First-principles data

compound; symmetry; system; theory; remark; surface energy [J/m2]
Nd2BeTiO6; R-3; (0001) face; r2SCAN; -; 0.89
α-Zr2N2S; -; (01-13) face; r²SCAN+rVV10; -; 1.56
TaIr; P4/mmm; (101) surface; PBE; -; 2.32
Ra3Ir4Sn4; I-43m; (110) face, different surface termination; r²SCAN+rVV10; -; 1.02
BeZnGa6As8; F-43m; (110) face; r2SCAN; -; 0.75
Ba2Rh3In; R-3m; (10-11) face, different surface termination; r2SCAN; -; 0.72
Chevrel-phase YMo6S8; -; (21-31) face; r2SCAN; perhaps lowered by a distortion; 0.67
La4In; I4/m; (121) surface; r²SCAN+rVV10; -; 0.91
niobium monophosphide (NbP); I4_1md; (112) face; r2SCAN; -; 2.21
KIr2B2; I4/mmm; (001) face, different surface termination; r2SCAN; -; 0.70
CuZnS2; R3m; (0001) surface, another cut; r2SCAN; -; 0.65
CaNiSi; Pnma; (101) face, spin-unpolarized; r2SCAN; -; 0.66